{"formula": "SbI2F6", "sg": "P-1, No. 2", "xc": "r²SCAN+rVV10", "formation energy [eV per atom]": -1.91}
{"formula": "AlGa6La2", "sg": "P-3m1, No. 164", "xc": "r²SCAN", "plasma frequency [eV]": 4.33, "rms Fermi velocity [×10⁵ m/s]": 7.31, "resistivity times mean free path [×10⁻¹⁶ Ω m²]": 20.6, "lowest plasma frequency [eV]": 3.38, "highest plasma frequency [eV]": 4.73, "resistivity times mean free path along best axis [×10⁻¹⁶ Ω m²]": 17.1}